First-principles data

DFT-r2SCAN predicts that the (111) surface plane of CuRh2Nb [P4/mmm, No. 123] (CuRh2Nb termination above CuRh2Nb) has a directionally averaged tensile surface stress of 2.8 N/m.

r2SCAN with HSE06 band edges predicts that Te vacancy in Bi2TeO6 [P21/c] has a number of unpaired electrons in the +4 charge state of 0.00, a number of unpaired electrons in the +3 charge state of 1, a number of unpaired electrons in the +2 charge state of 0.00, a number of unpaired electrons in the +1 charge state of 3, a number of unpaired electrons in the 0 charge state of 0.00 and a number of unpaired electrons in the -2 charge state of 0.00.